compound, case, theory, remark, electronic energy of the reactant complex relative to the isolated reactants [kJ/mol], "electronic energy of the transition state relative to the separated reactants (Ge-F forms, Ge-Si breaks and H transfer) [kJ/mol]", electronic energy of the product complex relative to the isolated reactants [kJ/mol]
wet-etch step in which aqueous HF2⁻ and NH4⁺ together break the Ge-Si bond of the SiGe model GeH2(SiH3)-SiH3, "with 3 extra waters treated explicitly, 1 mol L⁻¹ preassembled etchant, direct pathway involving no adduct", ωB97M-V/SMD//B3LYP-D4, this method missed its lab check, -24.8, 117.0, -29.1